Computed values

* Mo(110), with half a layer of O in threefold hollows (2×1), reaction HfCl4 → HfCl3* + Cl*, 1.12 nm² cell: r2SCAN+rVV10 (remark: not checked against measurements) reaction energy with the products still adsorbed, referenced to the separated reactants -2.81 eV
* splitting of CH3CO* into co-products CH3* and CO* on the (111) face of platinum: RPBE//rev-vdW-DF2 (remark: not checked against measurements) ΔE_rxn (species adsorbed separately) -0.55 eV
* the reaction CF2O* → CFO* + F* on Ir(111): RPBE//rev-vdW-DF2 (remark: not checked against measurements) ΔE_rxn (species adsorbed separately) -0.70 eV
* reaction SiCH3* + H* → CH4* + Si* on Si-terminated C49-TiSi2(021) (axes a < c < b): rev-vdW-DF2 (remark: not checked against measurements) ΔE_rxn (species adsorbed separately) 0.56 eV
* reaction of adsorbed MoO2Br2 with adsorbed H to give adsorbed MoO2Br and HBr on the Si-terminated hexagonal MoSi2(10-11) surface: optB88-vdW//rev-vdW-DF2 (remark: this method puts whole depositions too far uphill) ΔE_rxn (species adsorbed separately) 1.06 eV
* loss of one H atom from adsorbed SiHF3 to the Ni/Si-terminated NiSi(111) surface, leaving SiF3* and H*: rev-vdW-DF2 (remark: not checked against measurements) ΔE_rxn (species adsorbed separately) -1.13 eV
* Si3H8* + Cl* → SiH3SiH2SiH2* + HCl* step on the (100) surface of CoSi with mixed Co/Si termination: optB88-vdW//rev-vdW-DF2 (remark: not checked against measurements; an adsorbate has partly split) ΔE_rxn (species adsorbed separately) 0.75 eV
* surface decomposition of SiFI2* to SiFI* + I* on the Si termination of NiSi2(111): r2SCAN+rVV10//rev-vdW-DF2 (remark: not checked against measurements) ΔE_rxn (species adsorbed separately) 0.00 eV
* bond cleavage in CH3CH2OH* yielding CH3CHOH* and H* on the (0001) facet of Ru after preadsorption of 1.9 C5H4Et per nm², 1.59 nm² of surface per periodic cell: optB88-vdW//rev-vdW-DF2 (remark: not checked against measurements) ΔE_rxn (species adsorbed separately) -0.09 eV
* cyclo[CH(SiI)CHCHCHCH]_ads → Cp_ads + SiI_ads on PtSi(011) (Si termination, b < a < c): RPBE//rev-vdW-DF2 (remark: not checked against measurements) ΔE_rxn (species adsorbed separately) 0.20 eV
* amorphous Si3N4 with 4.3 NH2 and 4.3 NH per nm², reaction N-H* + ZrCp(NMe2)3 → N-Zr(NMe2)3* + CpH (ZrCp(NMe2)3 = (cyclopentadienyl)tris(dimethylamido)zirconium), 1.16 nm² cell: ωB97M-V//r2SCAN+rVV10 (remark: not checked against measurements; includes a surface proton's move; its edge-sharing tetrahedra may be unusually reactive; one patch of a glass that a learned potential made; the slab has a lower form) reaction energy with the products still adsorbed, referenced to the separated reactants -0.80 eV, reaction energy from the separated reactants to the separated products -0.23 eV, gaseous product desorption energy 0.56 eV
* the reaction AlH2Cl* → AlHCl* + H* on Al/Co-terminated CoAl(110): rev-vdW-DF2 (remark: this method puts whole depositions too far uphill) ΔE_rxn (species adsorbed separately) -0.20 eV
* amorphous Al2O3 with 7.2 OH per nm², reaction O-H* + WF6 → O-WF5* + HF at a full inhibitor layer of aniline (bound by aniline + OH* → C6H6N* + H2O; 4.5 per nm²), less one molecule per cell,, 1.11 nm² cell: optB88-vdW//r2SCAN+rVV10 (remark: not checked against measurements; one patch of a glass that a learned potential made; other bonds change too; the slab has a lower form) reaction energy from the separated reactants to the separated products 0.11 eV
* clean AlN(10-10) surface, etch step F2(g) → F (on 1 Al) + F (on 1 N) (F2 breaking its F-F bond), computational cell spanning 0.93 nm² in the surface plane: RPBE//r2SCAN+rVV10 (remark: not checked against measurements) reaction energy ΔEr (product relative to isolated reactants) -5.51 eV
* bond scission in TiBr4* yielding TiBr3* + Br* on Si-terminated TiSi(210) (axes chosen so that b < c < a): r2SCAN+rVV10//rev-vdW-DF2 (remark: this method puts whole depositions too far uphill) ΔE_rxn (species adsorbed separately) -0.33 eV
* loss of one H atom from adsorbed CFCOH to the Rh(211) surface, leaving CFCO* and H*: r2SCAN+rVV10//rev-vdW-DF2 (remark: not checked against measurements; the slab's lower magnetic state isn't used) ΔE_rxn (species adsorbed separately) -0.37 eV
* amorphous phase of Si4O5N2, reaction Si-O + NH3 → Si-NH2 + H-O of one molecule with one Si-O bond, for one 1.65 Å Si–O bond selected for low transition-state energy, attacked Si coordinated by 2 O and 2 N, leaving O by 2 Si, Si–O–Si angle 91°: rev-vdW-DF2 on r2SCAN+rVV10 geometries (remark: the same calculation in r2SCAN+rVV10 missed its lab check on reaction energies; a learned potential made the glass) E(product) − E(empty glass) − E(free molecule) -0.22 eV
* loss of one H atom from adsorbed CH2NC(CH3)NC to the Co(0001) surface, leaving CHNC(CH3)NC* and H*: rev-vdW-DF2 (remark: not checked against measurements) ΔE_rxn (species adsorbed separately) -0.24 eV
* clean silicon (100) surface with buckled dimers in a p(2×2) arrangement, etch step F2(g) → 2 F (each on 1 Si) (F2 breaking its F-F bond), computational cell spanning 1.18 nm² in the surface plane: HSE06-D3(BJ)//r2SCAN+rVV10 (remark: not checked against measurements) reaction energy ΔEr (product relative to isolated reactants) -9.39 eV
* decomposition of H2* to 2 H* on Al-terminated Al3Ti(110): RPBE//rev-vdW-DF2 (remark: not checked against measurements) ΔE_rxn (species adsorbed separately) 0.02 eV
* OH-terminated amorphous InGaZnO4 (6.9 OH nm⁻²), reaction O-H* + SiHCl3 → O-SiHCl2* + HCl (first ligand exchange), calculated in a cell of 1.16 square nanometers: r2SCAN+rVV10 (remark: not checked against measurements; one patch of a glass that a learned potential made) reaction energy from separated reactants to separated products -0.69 eV, final-state energy with the by-product desorbed, referenced to the isolated reactants (best site found) -0.87 eV, energy change on going from infinitely separated reactants to surface-bound products, before any desorb -1.18 eV, energy required to desorb the gaseous product 0.49 eV
* hydroxylated monoclinic ZrO2(-111), with 4.5 bridging OH per nm², reaction O-H* + BCl3 → O-BCl2* + HCl (first ligand exchange), 1.33 nm² cell: r2SCAN+rVV10 (remark: not checked against measurements; other bonds change too) reaction energy from separated reactants to separated products -2.45 eV, reaction energy excluding product desorption (separated reactants to adsorbed products) -2.98 eV, ΔE_des of the gaseous product 0.53 eV
* the reaction C2H6* → 2 CH3* on Ni-terminated δ-Ni2Si(100) (axes b < a < c): rev-vdW-DF2 (remark: not checked against measurements) ΔE_rxn (species adsorbed separately) 0.22 eV
* clean TiN(100), reaction imidazole → N2C3H3* + H* (by N-H scission, with the H going to the surface's N), cell footprint 1.16 nm²: r2SCAN+rVV10 (remark: not checked against measurements) reaction energy with the products still adsorbed, referenced to the separated reactants -0.79 eV